formula; space group; system; theory; remark; result
rhombohedral Hf2Nb2WC5; R3m, No. 160; -0.8% equibiaxial strain in (0001); PBEsol; -; "DOS near EF (about ±0.2 eV) 0.265 states/eV per atom; strain-induced change in total energy 2.767 meV per atom; avg. in-plane stress (+ = tension) -4.972 GPa"
ilmenite CdSnO3; R-3, No. 148; -; r²SCAN; -; formation energy per atom -1.67 eV per atom
orthorhombic ordered In0.25Ga0.25Al0.5P; P222, No. 16; -; PBEsol; -; average volume per atom 17.1 Å^3/atom
CsAlTe2; C2/c; -; RS-DDH; -; calculated lowest direct band-gap energy E_dir 3.672 eV
monoclinic NbMoSe4; Pm, No. 6; -; GFN1-xTB (tight binding); -; average volume per atom 18.3 Å^3/atom
hexagonal VInO3; P63/mmc, No. 194; constrained to the VGaO3 lattice; HSE06; -; net magnetic moment μ 0.40 μB/atom
NaLiSnF6; P312; -; PET-OMat-S (machine-learned potential); -; bulk modulus K 48 GPa
trigonal Co2Al3; P-3m1, No. 164; constrained to the Co2Ga3 lattice; MS2; -; calculated energy gap 0.00 eV
monoclinic Li3GaH6; C2/m, No. 12; -; r²SCAN; doubtful; "average distance from each atom to its closest neighbor 1.794 angstrom; lattice parameter along the a axis 8.521 angstrom; length of lattice vector b 5.005 angstrom; lattice parameter c 4.704 angstrom; average nearest-neighbor distance at the 6-coordinate Ga site 1.752 angstrom"
hexagonal TaRuCo; P63/mmc, No. 194; -; LDA; doubtful: the average over energy may be far from the value at the Fermi level itself, and can even change the other way; DOS near EF (about ±0.2 eV) 0.663 states/eV per atom
triclinic C7H5Br2NO2; P-1, No. 2; under 1 GPa pressure; DD-RSH-CAM; -; calculated energy gap 4.98 eV
TbNiC2; Amm2; -; PBEsol+U; -; net magnetic moment μ 1.54 μB/atom